DFT results

SnSb2F8 [C2/m] by r²SCAN+rVV10 -> density 4.73 g/cm³